DFT results

We ran ωB97X-D3(BJ) on the transition state of the gas-phase oxidative addition Mo(EtCp)2 + CH4 → MoH(EtCp)2(CH3) (singlet path) and found that its d(C–H) of the breaking bond is 1.38 angstrom, its MBO of the breaking C–H bond is 0.41, its Mo···C separation in the nascent bond is 2.38 angstrom, its forming-bond Mo-C Mayer BO is 0.58, its Mo···H separation in the nascent bond is 1.72 angstrom and its forming-bond Mo-H Mayer BO is 0.50. When the gas-phase abstraction SiCl(CH3)3 + CH3 → SiCl(CH2)(CH3)2 + CH4 is calculated with ωB97X-D3(BJ), the length of the new carbon–hydrogen bond in the second reaction product is 1.10 angstrom, the Mayer bond order between the newly bonded C and H atoms in the second product is 1.00 and the C Hirshfeld charge (product 2) is -0.17 e. When the gas-phase abstraction Ti(N(CH3)2)2Cl2 + OH → Ti(CH3NCH2)(N(CH3)2)Cl2 + H2O is calculated with ωB97X-D3(BJ), the length of the reacting C–H bond in the first reactant is 1.11 angstrom, the C-H Mayer BO (reacting bond, reactant 1) is 0.95, the q_Hirshfeld(Ti) in the first reactant is 0.45 e and the C Hirshfeld charge (reaction site, first reactant) is -0.05 e.